We ran r²SCAN molecular dynamics on the recoil ejection of SiF2 from the surface of H-passivated Si0.5Ge0.5(100)-2×1 (one H on every dimer atom) after an uptake of 1.6 HF/nm² (kick along the outward normal to the group SiF2 as a whole, which has 1 Si-Si and 1 Si-Ge bonds to the surface and whose Si lies 1.45 Å below the highest atom, 1.22 nm² cell at 0 K, one trajectory after a recoil of 4.909 eV) and found that its normal component of the SiF2 kinetic energy after 14.8 fs is 4.02 eV, its normal component of the SiF2 kinetic energy after 29.8 fs is 2.58 eV, its normal component of the SiF2 kinetic energy after 52.3 fs is 1.01 eV, its normal component of the SiF2 kinetic energy after 107.8 fs is 0.06 eV, its normal component of the SiF2 kinetic energy after 236.8 fs is 0.09 eV and its normal component of the SiF2 kinetic energy after 341.8 fs is 0.07 eV.